Simulation summary

Crystal	Space group	Method	E_mix (ref. InAlAsBi and InAlPBi, both Pmm2) [meV/atom]
ordered InAlAs0.5P0.5Bi	Cmm2	PET-OMat-S (machine-learned potential)	0.562